{"formula": "CrB-type YCo", "case": "elements: metals", "xc": "r2SCAN meta-GGA", "formation energy E_f of the most favorable swap defect between two different elements [eV]": 3.13}
{"formula": "rhombohedral Mn₅Fe₂Co₁₂", "sg": "R3, No. 146", "xc": "r2SCAN meta-GGA", "magnetic moment per atom [μB/atom]": 2.30}
{"formula": "trigonal BaZnO₂", "sg": "P3₁21, No. 152", "case": "face: (0 1 2)", "xc": "r2SCAN meta-GGA", "minimum surface energy among terminations of the (012) plane [J m⁻²]": 0.84}
{"formula": "trigonal ScSbO₃", "sg": "P3̄1c, No. 163", "xc": "r2SCAN meta-GGA", "volume [Å³ per atom]": 17.1}
{"formula": "monoclinic Y₄Mg₃Si₂", "sg": "P2/m, No. 10", "case": "(012) surface plane", "xc": "r2SCAN meta-GGA", "E_surf [J m⁻²]": 0.96}
{"formula": "hexagonal In₃Mo₂S₇", "sg": "P6̄, No. 174", "xc": "HSE06 hybrid DFT", "calculated E_gap [eV]": 1.47}
{"formula": "tetragonal Cu₁₆Be₇SnGe₈Te₃₂", "sg": "P4̄, No. 81", "xc": "HSEsol", "magnetic moment per atom [μB/atom]": 0.00}
{"formula": "tetragonal Sc₄HfSiO₄(AsO₄)₄", "sg": "I4₁/a, No. 88", "case": "neutral vacant O site, O-rich", "xc": "r2SCAN meta-GGA", "formation energy E_f [eV]": 2.52}
{"formula": "tetragonal YWSi", "sg": "P4/nmm, No. 129", "case": "(001) surface plane", "xc": "r2SCAN meta-GGA", "E_surf [J m⁻²]": 1.13}
{"formula": "monoclinic W₂CoIr₃", "sg": "P2₁/m, No. 11", "xc": "r2SCAN meta-GGA", "B0 [GPa]": 330}
{"formula": "WMoO6", "sg": "R3", "xc": "r²SCAN+U", "modulus of rigidity (G) [GPa]": 28, "elastic modulus [GPa]": 67}
{"formula": "monoclinic Ni₃PtSi₄", "sg": "P2₁/m, No. 11", "case": "dilute As impurity", "xc": "r2SCAN meta-GGA", "dissolution energy of arsenic [eV]": 0.37, "arsenic solution energy E_sol at saturation [eV]": 0.72, "As solute misfit volume ΔV [Å³]": 3.7, "heat of solution at saturation minus that from the element [eV]": 0.34}
{"formula": "triclinic Hf₁₅WO₃₂", "sg": "P1, No. 1", "case": "(100) surface plane", "xc": "r2SCAN meta-GGA", "E_surf [J m⁻²]": 1.70}
{"formula": "orthorhombic YHf₂WRe₅", "sg": "Cmcm, No. 63", "case": "(010) surface plane", "xc": "r2SCAN meta-GGA", "work function φ [eV]": 3.72}
{"formula": "orthorhombic ZrCo₂Si₂", "sg": "Pbcm, No. 57", "xc": "r2SCAN meta-GGA", "calculated E_gap [eV]": 0.00}
{"formula": "MoAlSiH", "sg": "Pnma", "xc": "r2SCAN meta-GGA", "crystallographic density Dx [g/cm^3]": 5.59, "energy of cohesion [eV per atom]": 4.24, "electronic DOS g(EF) [per eV per atom]": 0.038}
{"formula": "hexagonal Sc₂MgC", "sg": "P6₃/mmc, No. 194", "xc": "r2SCAN meta-GGA", "crystallographic density Dx [g/cm^3]": 2.70, "E_hull (compound itself excluded from the hull) [meV per atom]": 8, "energy of cohesion [eV per atom]": 4.79, "electronic DOS g(EF) [per eV per atom]": 0.37}
{"formula": "orthorhombic CuBeAlO₄", "sg": "Pnma, No. 62", "xc": "r²SCAN+U", "largest site-resolved magnetic moment [Bohr magnetons]": 1.01, "volume magnetization μ0M [T]": 0.00, "FM stabilisation energy against the most favourable competing order [meV per magnetic atom]": -1}
{"formula": "Sc4MgRu6As6", "sg": "Im-3m", "case": "(211) surface", "xc": "r2SCAN meta-GGA", "work function φ [eV]": 4.00}
{"formula": "monoclinic AgVO₄", "sg": "C2/c, No. 15", "xc": "r²SCAN+U", "calculated E_gap [eV]": 0.61}
{"formula": "tetragonal CdCl₂", "sg": "P4₂/mnm, No. 136", "xc": "r2SCAN meta-GGA", "crystallographic density Dx [g/cm^3]": 3.99, "E_hull (compound itself excluded from the hull) [meV per atom]": 23, "energy of cohesion [eV per atom]": 2.58, "measured": "CdCl2 (R-3m): density 4.05 g/cm³ (298 K), cohesive energy 2.57 eV per atom (heats of formation)"}
{"formula": "cubic Ca₆TiO₈", "sg": "Fm3̄m, No. 225", "case": "(211) surface plane", "xc": "r2SCAN meta-GGA", "remark": "on (211), C next to Ca, H to Ca and O", "dissociative adsorption barrier of gas-phase CH₄ (r2SCAN) [eV]": 0.05, "Ea(CH₄* dissociation, r2SCAN) [eV]": 0.32, "TS energy for CH₄ bond scission calculated with the r2SCAN meta-GGA [eV]": 0.05}
{"formula": "rhombohedral Sr₆Zn₂As₂Se₅", "sg": "R3̄m, No. 166", "xc": "r²SCAN+rVV10", "modulus of rigidity (G) [GPa]": 33, "elastic modulus [GPa]": 81}
{"formula": "Cs2Li2SeS", "sg": "P-6m2", "xc": "HSE06 hybrid DFT", "calculated smallest direct gap [eV]": 2.94, "calculated band-gap energy (incl. SOC) [eV]": 2.82, "crystallographic density Dx [g/cm^3]": 3.67, "E_hull (compound itself excluded from the hull) [meV per atom]": 89}
{"formula": "KScSe2", "sg": "R-3m", "xc": "HSE06 hybrid DFT", "calculated smallest direct gap [eV]": 3.11, "crystallographic density Dx [g/cm^3]": 3.84, "E_hull (compound itself excluded from the hull) [meV per atom]": -120}
{"formula": "monoclinic Ni₃PdAu₂", "sg": "C2/m, No. 12", "xc": "r2SCAN meta-GGA", "magnetic moment per atom [μB/atom]": 0.42}
{"formula": "Ta4Co6Rh5Ir", "sg": "I-4m2", "case": "interstitial H", "xc": "r2SCAN meta-GGA", "single-atom hydrogen binding energy in the host [eV]": 0.37, "change in cell volume induced by one extra hydrogen atom [Å³]": 0.3, "M_tot(host cell + one H atom) − M_tot(host cell) [Bohr magnetons]": -1.07, "decrease in total magnetic moment on adding one H atom [Bohr magnetons]": 1.07}
{"formula": "monoclinic Sc₄GeAs₂Te₄", "sg": "P2/m, No. 10", "xc": "r²SCAN+rVV10", "calculated E_gap [eV]": 0.00}
{"formula": "orthorhombic Mo₃NiPt₂", "sg": "Pmma, No. 51", "case": "(001) surface plane, slab: large", "xc": "r2SCAN meta-GGA", "F adsorption energy (r2SCAN) [eV]": -0.57}
{"formula": "TiGe2", "sg": "Cmcm", "case": "interstitial H", "xc": "r2SCAN meta-GGA", "M_tot(host cell + one H atom) − M_tot(host cell) [Bohr magnetons]": 0.00}
{"formula": "Zn8Al8BiAs7S8", "sg": "Cm", "xc": "r²SCANh", "calculated smallest direct gap [eV]": 0.97, "calculated band-gap energy (incl. SOC) [eV]": 0.67, "crystallographic density Dx [g/cm^3]": 4.14, "E_hull (compound itself excluded from the hull) [meV per atom]": 49}
{"formula": "ScZr3Si4Te4", "sg": "P4mm", "xc": "r²SCAN+rVV10", "B0 [GPa]": 51}